PBEsol run on CsCl-type RuZr finished: calculated density = 9.452 g/cm³, average nearest-neighbor distance = 2.800 Å, a-axis length = 3.233 Å, average distance from the Zr site to its 8 nearest neighbors = 2.800 Å; vs experiment: a = 3.25 Å (CsCl type)
PBE+D3(BJ) run on ordered TaS0.5Se1.5 (space group R3m) finished: calculated density = 8.486 g/cm³, average nearest-neighbor distance = 2.533 Å, a-axis length = 6.788 Å, cell parameter along the c axis = 18.56 Å
PBE run on indium aluminum arsenide (InAl2As3) (space group P3m1) finished: calculated density = 4.282 g/cm³, average nearest-neighbor distance = 2.506 Å, a-axis length = 4.158 Å, cell parameter along the c axis = 10.19 Å, average distance from the As site to its 4 nearest neighbors = 2.548 Å
r2SCAN+D3(BJ) run on H2Se (space group P42nm) finished: calculated density = 2.700 g/cm³, average nearest-neighbor distance = 1.480 Å, a-axis length = 4.846 Å, cell parameter along the c axis = 4.242 Å, average distance from the Se site to its 2 nearest neighbors = 1.480 Å; vs experiment: H2Se (phase not stated): density = 2.456 g/cm³ (103 K)